At the optB86b-vdW on r2SCAN geometries level, Li dissolved in TaN [No. 187] (chemical-potential range limited by precipitation of the pure elements or by vacancies forming spontaneously, without other compounds as competing phases) (remark: not checked against measurements; a structure wasn't relaxed in its final electronic state) shows an equilibrium Ea for interstitial diffusion from the ground-state site, Ta-rich of 6.29 eV and an equilibrium Ea for interstitial diffusion from the ground-state site, N-rich of 8.96 eV.
At the RPBE on r2SCAN geometries level, Au dissolved in Ta4N5 [No. 87] (chemical-potential range limited by precipitation of the pure elements or by vacancies forming spontaneously, without other compounds as competing phases) (remark: not checked against measurements; a lower, disordered structure isn't counted; this route is in doubt) shows an equilibrium Ea for interstitial diffusion from the ground-state site, Ta-rich of 6.73 eV and an equilibrium Ea for interstitial diffusion from the ground-state site, N-rich of 5.62 eV.
According to DFT-r2SCAN, Cr dissolved in TaC [No. 225] (chemical-potential range limited by precipitation of the pure elements or by vacancies forming spontaneously, without other compounds as competing phases) (remark: not checked against measurements) has an equilibrium Ea for interstitial diffusion from the ground-state site, Ta-rich of 8.02 eV and an equilibrium Ea for interstitial diffusion from the ground-state site, C-rich of 8.65 eV.
According to PBEsol on r2SCAN geometries, dissolved Cr in HfC [Fm-3m] (rich limits set by the pure elements or spontaneous vacancies, ignoring other compounds) (remark: not checked against measurements) has an equilibrium Ea for interstitial diffusion from the ground-state site, Hf-rich of 5.57 eV and an equilibrium Ea for interstitial diffusion from the ground-state site, C-rich of 6.78 eV.
According to optB86b-vdW on r2SCAN geometries, Zn dissolved in IrSi [No. 62] (chemical-potential range limited by precipitation of the pure elements or by vacancies forming spontaneously, without other compounds as competing phases) (remark: not checked against measurements) has an equilibrium Ea for interstitial diffusion from the ground-state site, Ir-rich of 2.12 eV and an equilibrium Ea for interstitial diffusion from the ground-state site, Si-rich of 2.88 eV.
According to RPBE on r2SCAN geometries, Ag dissolved in VN [No. 187] (chemical-potential range limited by precipitation of the pure elements or by vacancies forming spontaneously, without other compounds as competing phases) (remark: not checked against measurements; this route is in doubt) has an equilibrium Ea for interstitial diffusion from the ground-state site, V-rich of 9.21 eV and an equilibrium Ea for interstitial diffusion from the ground-state site, N-rich of 11.15 eV.
At the RPBE on r2SCAN geometries level, Ni dissolved in W [No. 223] (remark: the same calculation in r2SCAN missed its lab check) shows an equilibrium activation energy for diffusion by the interstitial mechanism, relative to its most stable site of 4.66 eV.
According to optB86b-vdW on r2SCAN geometries, Cd dissolved in NbN [No. 187] (chemical-potential range limited by precipitation of the pure elements or by vacancies forming spontaneously, without other compounds as competing phases) (remark: not checked against measurements; a structure wasn't relaxed in its final electronic state; a lower, disordered structure isn't counted; this route is in doubt) has an equilibrium Ea for interstitial diffusion from the ground-state site, Nb-rich of 10.50 eV and an equilibrium Ea for interstitial diffusion from the ground-state site, N-rich of 13.17 eV.
According to optB86b-vdW on r2SCAN geometries, dissolved Cd in MoN [Pnma] (rich limits set by the pure elements or spontaneous vacancies, ignoring other compounds) (remark: not checked against measurements; the perfect host can distort, which makes this less sure; this route is in doubt) has an equilibrium Ea for interstitial diffusion from the ground-state site, Mo-rich of 10.17 eV and an equilibrium Ea for interstitial diffusion from the ground-state site, N-rich of 11.24 eV.
At the DFT-r2SCAN level, Os dissolved in CoSi2 [No. 225] (chemical-potential range limited by precipitation of the pure elements or by vacancies forming spontaneously, without other compounds as competing phases) (remark: not checked against measurements) shows an equilibrium Ea for interstitial diffusion from the ground-state site, Co-rich of 2.75 eV and an equilibrium Ea for interstitial diffusion from the ground-state site, Si-rich of 3.12 eV.
According to RPBE on r2SCAN geometries, dissolved Be in Zr [P63/mmc] (remark: the same calculation in r2SCAN missed its lab check) has an equilibrium activation energy for diffusion by the interstitial mechanism, relative to its most stable site of 1.28 eV.
According to optB86b-vdW on r2SCAN geometries, Ag dissolved in NbSi2 [No. 180] (chemical-potential range limited by precipitation of the pure elements or by vacancies forming spontaneously, without other compounds as competing phases) (remark: not checked against measurements) has an equilibrium Ea for interstitial diffusion from the ground-state site, Nb-rich of 4.21 eV and an equilibrium Ea for interstitial diffusion from the ground-state site, Si-rich of 3.41 eV.
According to DFT-r2SCAN, Cu dissolved in Pd2Si [No. 189] (chemical-potential range limited by precipitation of the pure elements or by vacancies forming spontaneously, without other compounds as competing phases) (remark: not checked against measurements; this route is in doubt) has an equilibrium Ea for interstitial diffusion from the ground-state site, Pd-rich of 2.71 eV and an equilibrium Ea for interstitial diffusion from the ground-state site, Si-rich of 2.34 eV.
At the RPBE on r2SCAN geometries level, Rh dissolved in Ta2C [No. 164] (chemical-potential range limited by precipitation of the pure elements or by vacancies forming spontaneously, without other compounds as competing phases) (remark: not checked against measurements) shows an equilibrium Ea for interstitial diffusion from the ground-state site, Ta-rich of 6.42 eV and an equilibrium Ea for interstitial diffusion from the ground-state site, C-rich of 7.41 eV.
According to PBEsol on r2SCAN geometries, In dissolved in MoSi2 [No. 139] (chemical-potential range limited by precipitation of the pure elements or by vacancies forming spontaneously, without other compounds as competing phases) (remark: not checked against measurements; may not be converged with the cell's size; a lower, disordered structure isn't counted; this route is in doubt) has an equilibrium Ea for interstitial diffusion from the ground-state site, Mo-rich of 7.72 eV and an equilibrium Ea for interstitial diffusion from the ground-state site, Si-rich of 6.82 eV.
According to RPBE on r2SCAN geometries, Ag dissolved in Mo3Si [No. 223] (chemical-potential range limited by precipitation of the pure elements or by vacancies forming spontaneously, without other compounds as competing phases) (remark: not checked against measurements) has an equilibrium Ea for interstitial diffusion from the ground-state site, Mo-rich of 7.34 eV and an equilibrium Ea for interstitial diffusion from the ground-state site, Si-rich of 6.20 eV.